DFT results

- (101) surface of α-cristobalite SiO2 with 4.9 Q³ silanols/nm², band of the C-N stretch of N bonded to C and Mo (mixed with the rock of CH3 bonded to C; skeletal bend at C bonded to three C and N; the lower in wavenumber of 2 such; one mode per cell) at the reacting site after the step O-H* + Mo(NtBu)2(NMe2)2 → O-Mo(NtBu)2(NMe2)* + HNMe2, 1.6 nm² per periodic cell: r²SCAN+rVV10 (remark: not checked against measurements; the product may have lower forms) out-of-plane IR intensity per cell 0.5 km/mol